Calculated properties

| crystal | system | functional | nearest-neighbour distance d$_{NN}$ of Gd (neighbour: O), charge +1 [Å] | off-center displacement of Gd (charge state +1) [Å] | nearest-neighbour distance d$_{NN}$ of Gd (neighbour: O), charge 0 [Å] | off-center displacement of Gd (charge state 0) [Å] | nearest-neighbour distance d$_{NN}$ of Gd (neighbour: O), charge -1 [Å] | off-center displacement of Gd (charge state -1) [Å] |
|---|---|---|---|---|---|---|---|---|
| argutite (germanium oxide) | Gd dopant on a Ge site | DD-RSH-CAM | 2.06 | 0.45 | 2.05 | 0.37 | 2.11 | 0.25 |